{"formula": "Rb2SeI4", "sg": "I4/mmm", "xc": "r2SCAN+rVV10", "avg. Bader charge (Rb) [e]": 0.83, "avg. Bader charge (Se) [e]": 0.08, "avg. Bader charge (I) [e]": -0.44}
{"formula": "NaTl2AsF6", "sg": "No. 225", "xc": "DFT (r2SCAN)", "avg. Bader charge (Na) [e]": 0.90, "avg. Bader charge (Tl) [e]": 0.88, "avg. Bader charge (As) [e]": 2.02, "avg. Bader charge (F) [e]": -0.78}
{"formula": "V3Mo2Cr", "sg": "No. 65", "xc": "DFT (r2SCAN)", "avg. Bader charge (V) [e]": 0.45, "avg. Bader charge (Mo) [e]": -0.57, "avg. Bader charge (Cr) [e]": -0.22}
{"formula": "BaPd2SnSb", "sg": "No. 11", "xc": "DFT (r2SCAN)", "avg. Bader charge (Ba) [e]": 1.28, "avg. Bader charge (Pd) [e]": -0.68, "avg. Bader charge (Sn) [e]": 0.19, "avg. Bader charge (Sb) [e]": -0.10}
{"formula": "La3Cr2C6", "sg": "No. 176", "xc": "DFT (r2SCAN)", "avg. Bader charge (La) [e]": 1.61, "avg. Bader charge (Cr) [e]": 0.91, "avg. Bader charge (C) [e]": -1.11}
{"formula": "ZnTe", "sg": "No. 164", "xc": "r2SCAN+rVV10", "avg. Bader charge (Zn) [e]": 0.58, "avg. Bader charge (Te) [e]": -0.58}
{"formula": "SrMg3Ag2", "sg": "No. 12", "xc": "DFT (r2SCAN)", "avg. Bader charge (Sr) [e]": 1.38, "avg. Bader charge (Mg) [e]": 1.20, "avg. Bader charge (Ag) [e]": -2.49}
{"formula": "Mg5MnAg6", "sg": "No. 71", "xc": "DFT (r2SCAN)", "avg. Bader charge (Mg) [e]": 1.56, "avg. Bader charge (Mn) [e]": 0.61, "avg. Bader charge (Ag) [e]": -1.40}